Computed values

Calculations on Ba24Mn7NbO40 (I-4m2) with r2SCAN+U yield a formation energy of -2.69 eV per atom.

Calculations on Ag4TeSe5 (P1) with r2SCAN+rVV10 yield a formation energy of 0.01 eV per atom.

Calculations on wurtzite-stannite CdCu₂Se₄Si with GGA-PBEsol yield a density of 5.53 g/cm³ and an energy above competing phases of -2 meV/atom.

Calculations on the copper chloride Cu₃Cl₄ (I-42m) with r²SCAN yield a computed band gap of 0.00 eV.